Computed values

BaSrPdGa (R3m)
functional: PBEsol
lowest zone-center optical phonon frequency (negative if imaginary): 54.58 cm⁻¹